First-principles data

- gas-phase ligand-exchange reaction BBr₃ + Al(CH₃)₂Cl → BBr₂Cl + Al(CH₃)₂Br: PW6B95-D3(BJ)//ωB97X-D3(BJ) (remark: not checked against measurements) enthalpy of the singlet transition state for step 1 of 2 relative to the separated reactants at 298 K -22.4 kJ mol⁻¹
- IrHF₅ + H₂ → IrH₂F₄ + HF (gas-phase protonolysis): PW6B95-D3(BJ)//ωB97X-D3(BJ) (remark: the same calculation in ωB97M-V missed its lab check on activation energies; one step's saddle wasn't found in DFT; a far lower saddle may exist; strong spin-orbit coupling is left out) transition-state enthalpy at 298 K relative to the separated reactants, doublet path, step 1 of 2 148.8 kJ mol⁻¹
- gas-phase ligand-exchange reaction SnCl₂ + BBr₃ → SnBrCl + BBr₂Cl: CCSD(T)//ωB97X-D3(BJ) (remark: not checked against measurements; its basis overbinds saddles with such heavy atoms, so the barrier is probably too low) enthalpy of the singlet transition state for step 2 of 2 relative to the separated reactants at 298 K -29.6 kJ mol⁻¹
- gas-phase ligand-exchange reaction Rh(CH₂CHCH₂)(CO)₂ + GeH₄ → RhH(CO)₂ + GeH₃CH₂CHCH₂: CCSD(T)//ωB97X-D3(BJ) (remark: not checked against measurements; its basis overbinds saddles with such heavy atoms, so the barrier is probably too low) enthalpy of the singlet transition state for step 1 of 2 relative to the separated reactants at 298 K 0.1 kJ mol⁻¹
- the gas-phase ligand exchange Pt(CH3)2(cod) + SiH2I2 → Pt(CH3)(cod)I + SiH2ICH3, cod: 1,5-cyclooctadiene: PW6B95-D3(BJ)//ωB97X-D3(BJ) (remark: not checked against measurements; part of the path wasn't followed, so the barrier may be higher) enthalpy of the singlet transition state for step 1 of 2 relative to the separated reactants at 298 K 69.2 kJ mol⁻¹
- the gas-phase ligand exchange MoO2F2 + TiCl4 → MoO2ClF + TiCl3F: ωB97M-V//ωB97X-D3(BJ) (remark: not checked against measurements; DFT didn't confirm the whole path; a lower saddle may exist) enthalpy of the singlet transition state for step 2 of 2 relative to the separated reactants at 298 K -17.8 kJ mol⁻¹
- gas-phase ligand exchange PtH2(CH3)Cp + AlH3 → PtH3Cp + AlH2(CH3): CCSD(T)//ωB97X-D3(BJ) (remark: not checked against measurements; one step's saddle wasn't found in DFT; its basis overbinds saddles with such heavy atoms, so the barrier is probably too low) enthalpy of the singlet transition state for step 1 of 2 relative to the separated reactants at 298 K 36.8 kJ mol⁻¹
- the gas-phase oxidative addition TaHCp2 + GeH4 → TaH2(GeH3)Cp2: PBE0-D3(BJ)//ωB97X-D3(BJ) (remark: the same calculation in ωB97M-V missed its lab check on activation energies; DFT didn't confirm the whole path; strong spin-orbit coupling is left out) enthalpy of the transition state at 298 K relative to the separated reactants for step 1 of 2 on the triplet pathway 84.1 kJ mol⁻¹